Calculated properties

Within r2SCAN+rVV10, the reaction O-InMe2* + NH2 → O-InMe(CH2)* + NH3 (hydrogen abstraction by a radical; following O-H* + InMe3 → O-InMe2* + CH4; the grafted In is bonded to one O and one OH of the surface) on (101) surface of α-cristobalite SiO₂ with 4.9 Q³ silanols per nm² (1.63 nm² supercell) is found to have a highest occupied level of the slab (before the step, relative to vacuum) of -6.59 eV, a lowest unoccupied level of the slab (before the step, relative to vacuum) of -1.41 eV and a change in the cell's outward dipole (at the transition state, from the surface before the step) of -0.11 e Å. The etch step (*Si)(*SiH)2SiH + H2O(g) → (*Si)(*SiH)2Si(OH) + H2(g) (H2O replacing H) on slab of Si(110) whose top-layer atoms are each capped with one H (1.25 nm² surface cell) was studied in r2SCAN+rVV10 (remark: its k-points omit Γ, so the gap may be too wide), where its highest occupied level of the slab (before the step, relative to vacuum) equals -5.31 eV, its lowest unoccupied level of the slab (before the step, relative to vacuum) equals -3.23 eV and its highest occupied level of the slab (after the step, with any gaseous product gone, relative to vacuum) equals -5.38 eV.